r²SCAN molecular dynamics gives the B recoil in BN (hexagonal BN structure, bonded to 3 N, 192-atom cell at 0 K, at r2SCAN+rVV10's lattice, kicked about 3° off [0001], 88° from pointing at a bonded neighbour, on a line that passes 0.2 Å from the N atom 3.2 Å ahead) a peak kinetic energy of any non-PKA atom (11.9 eV recoil) of 1.4 eV, a peak kinetic energy of any non-PKA atom (14.3 eV recoil) of 1.5 eV, a peak kinetic energy of any non-PKA atom (17.2 eV recoil) of 1.5 eV, a peak kinetic energy of any non-PKA atom (20.6 eV recoil) of 1.8 eV, a peak kinetic energy of any non-PKA atom (24.8 eV recoil) of 4.7 eV and a peak kinetic energy of any non-PKA atom (29.7 eV recoil) of 8.9 eV.